TiCl4(g) + 6 SiH2I2(g) → TiSi2(s) + 4 SiClI3(g) + 6 H2(g)
functional: ωB97M-V with measured sublimation enthalpies and rev-vdW-DF2's formation energy of the solid
remark: this method missed its lab check
enthalpy of reaction at 298 K: -1.23 eV